Simulation summary

Task: estimate the r2SCAN meta-GGA result for rhombohedral RbLuO2 [R-3m] (gap: G0W0, wavelength: 589, thickness: 500).
Answer: calculated Kane energy of the transition across the least direct gap 2.42 eV

Task: estimate the r2SCAN meta-GGA result for cubic CaCu3Si4O12 [Im-3].
Answer: net moment 0.15 μB per atom